Simulation summary

Within PBE, SmLuO3 [Cm] is found to have a calculated density of 8.69 g/cm³ and a ΔE vs. competing phases of 42 meV/atom.

Sb2AsS2 [C2/m] was studied in PBE, where its calculated density equals 4.95 g/cm³, its ΔE vs. competing phases equals 12 meV/atom and its cohesive energy equals 3.06 eV/atom. In the lab, Sb2AsS2 (C2/m) shows a density of 5.21 g/cm³ (pääkkönenite, calculated from X-ray cell).